Computed values

At the DFT (PBEsol) level, transgranular (lattice) diffusion of Mo in fcc Ir (remark: the same calculation in r2SCAN missed its lab check) shows an activation energy for migration of the Mo–vacancy pair on Ir sites of 3.13 eV.